beta-Si3N4 (0001) (clean surface), surface Si atom (bonded to 3 N, and to C of the adsorbate; 0.2 Å below the adsorbate-free surface's top heavy atom; one of 2 alike) beside reacted Pt(MeCp)Me3 (split into C9H15Pt (on N and Si) and H (on N)), adsorption density 0.67 nm⁻² by r2SCAN+rVV10 (remark: the surface is metastable, as it has a lower form; other products may be lower) => shortest Si–N bond length 1.71 Å, longest Si–N bond length 1.79 Å, surface–adsorbate Si–C bond length 1.85 Å
[Pb(C2H5O7P2)(H2O)3]- (solvent: water), roughly square pyramidal, singlet, ligand bound by 2 phosphoryl O, protonated at alcohol O and phosphoryl O; ligand, in any protonation state: 1-hydroxyethane-1,1-diphosphonate by ωB97M-V/SMD//B3LYP-D4 with 12 explicit outer waters => summed IAO partial charge of the outer waters -0.23 e